Simulation summary

Formula	Space group	Case	Functional	Remark	Result
monoclinic HfO2	P21/c	interstitial F next to interstitial H, charge +1, C1 symmetry, local vibrational mode: the 3rd highest of 3, a bend or wag of H across its bond to O	HSE06 at r2SCAN's lattice	may lie within the host's longitudinal optical band	harmonic vibrational frequency 874 cm⁻¹
amorphous SiO2 with 4.1 OH/nm²	-	band of the symmetric C-H stretch of CH3 bonded to C (mixed with the antisymmetric C-H stretch of CH3 bonded to N; one mode per cell) at the reacting site after the step O-H* + O-Hf(NEtMe)3* → (O)2Hf(NEtMe)2* + HNEtMe (earlier: Hf(NEtMe)4 binds at O-H and loses NEtMe as HNEtMe), 1.5 nm² cell	GGA-PBEsol	such values missed their lab check in r2SCAN+rVV10; one small patch, and a learned potential made the glass; the product may have lower forms	harmonic frequency 2953 cm⁻¹
otherwise hydrogen-covered silicon (110) face	-	gain peak (mostly the symmetric C-H stretch of CH3 bonded to Si) in the infrared difference spectrum (after less before, reacting groups only, field normal to the surface, 20 cm-1 line width) of the step SiH3CH3(g) → SiH2CH3* + H* (at two bonded surface atoms (bare Si and bare Si)), 1.3 nm² cell	r2SCAN+rVV10	the product may have lower forms	harmonic frequency 3021 cm⁻¹
β-Si3N4(0001) with 6.0 NH2 and 6.0 NH per nm²	-	band of the rock of NH2 bonded to Si (one mode per cell) at the reacting site after the step N-H* + SiMe2(NMe2)2 → N-SiMe2(NMe2)* + HNMe2, 1.5 nm² cell	r2SCAN+rVV10	such values missed their lab check in r2SCAN+rVV10; the product may have lower forms	harmonic frequency 904 cm⁻¹; harmonic frequency with H replaced by D 724 cm⁻¹
gaseous InF3⁺	-	doublet, cation of: indium trifluoride	ωB97X-D3(BJ)	-	harmonic wave number ν̃ of vibration 1 of 6 in order of increasing energy 52 cm⁻¹; harmonic wave number ν̃ of vibration 2 of 6 in order of increasing energy 120 cm⁻¹; harmonic wave number ν̃ of vibration 3 of 6 in order of increasing energy 313 cm⁻¹; harmonic wave number ν̃ of vibration 4 of 6 in order of increasing energy 342 cm⁻¹; harmonic wave number ν̃ of vibration 5 of 6 in order of increasing energy 577 cm⁻¹; harmonic wave number ν̃ of vibration 6 of 6 in order of increasing energy 733 cm⁻¹
gaseous LaH3⁻	-	doublet, anion of: lanthanum trihydride	ωB97X-D3(BJ)	-	harmonic wave number ν̃ of vibration 1 of 6 in order of increasing energy 349 cm⁻¹; harmonic wave number ν̃ of vibration 2 of 6 in order of increasing energy 434 cm⁻¹; harmonic wave number ν̃ of vibration 3 of 6 in order of increasing energy 435 cm⁻¹; harmonic wave number ν̃ of vibration 4 of 6 in order of increasing energy 1158 cm⁻¹; harmonic wave number ν̃ of vibration 5 of 6 in order of increasing energy 1160 cm⁻¹; harmonic wave number ν̃ of vibration 6 of 6 in order of increasing energy 1218 cm⁻¹
gaseous YFCl2⁻	-	doublet, anion of: dichlorofluoroyttrium	ωB97X-D3(BJ)	-	harmonic wave number ν̃ of vibration 1 of 6 in order of increasing energy 70 cm⁻¹; harmonic wave number ν̃ of vibration 2 of 6 in order of increasing energy 94 cm⁻¹; harmonic wave number ν̃ of vibration 3 of 6 in order of increasing energy 112 cm⁻¹; harmonic wave number ν̃ of vibration 4 of 6 in order of increasing energy 302 cm⁻¹; harmonic wave number ν̃ of vibration 5 of 6 in order of increasing energy 322 cm⁻¹; harmonic wave number ν̃ of vibration 6 of 6 in order of increasing energy 534 cm⁻¹
monoclinic Ga2O3	-	O_i, charge 0, at a 3-fold site of O, C1 symmetry, local vibrational mode: the only one, mainly a stretch of O-O	r²SCAN	its lab check passed, but had no case like this	harmonic vibrational frequency 1013 cm⁻¹; ω_harm (¹⁶O→¹⁸O at defect O) 983 cm⁻¹; harmonic LVM frequency (¹⁸O instead of ¹⁶O on one atom 1.45 Å away from the defect oxygen) 986 cm⁻¹
gaseous SnHBr	-	name: bromohydridotin	ωB97X-D3(BJ)	-	harmonic wave number ν̃ of vibration 1 of 3 in order of increasing energy 258 cm⁻¹; harmonic wave number ν̃ of vibration 2 of 3 in order of increasing energy 603 cm⁻¹; harmonic wave number ν̃ of vibration 3 of 3 in order of increasing energy 1772 cm⁻¹
4H-SiC	P63mc	O_i-Al_Si pair, 4H polytype, charge -1, Cs symmetry, local vibrational mode: the only one, an asymmetric C-O-Si stretch	HSE06 at r2SCAN's lattice	-	harmonic vibrational frequency 1297 cm⁻¹
wurtzite GaN	P63mc	Al on Ga's site next to interstitial N, charge -1, C1 symmetry, local vibrational mode: the highest of 8	HSE06 at r2SCAN's lattice	-	harmonic vibrational frequency 1117 cm⁻¹
α-Al2O3	R-3c	H_i-Zr_Al pair, charge 0, C3 symmetry, local vibrational mode: the highest of 2, mainly a stretch of Zr-H	PBEsol at r2SCAN's lattice	-	harmonic vibrational frequency 2265 cm⁻¹
hydroxylated wurtzite ZnO(0001) (5.6 bridging OH/nm²)	-	band of the bend of OH bonded to Mo and Zn (the higher in wavenumber of 2 such; one mode per cell) at the reacting site after the step O-H* + MoO2Cl2 → O-MoO2Cl* + HCl, 1.1 nm² cell	GGA-PBEsol	such values missed their lab check in r2SCAN+rVV10; the slab has an unscreened polarization field; the product may have lower forms	harmonic frequency 874 cm⁻¹
AlN(0001), with OH on three in four of the top Al atoms and H2O on the rest	-	band of the O-H stretch of hydrogen-bonded OH2 bonded to Al (the 6th highest in wavenumber of 6 such; one mode per cell), 1.0 nm² cell	rev-vdW-DF2	the slab has an unscreened polarization field	harmonic frequency 2490 cm⁻¹